DD-r²SCAN gives a missing O atom complexed with a Na substitutional on Zn (VO–NaZn) in zinc oxide ZnO (M<sub>tot</sub> = 1 μ_B at q = 0, M<sub>tot</sub> = 0 μ_B at q = -1) (remark: one charge is never the lowest (negative U)) a trap level E<sub>t</sub> − E<sub>v</sub> (0/1-) of 2.53 eV and a trap depth E<sub>c</sub> − E<sub>t</sub> (0/1-) of 0.82 eV.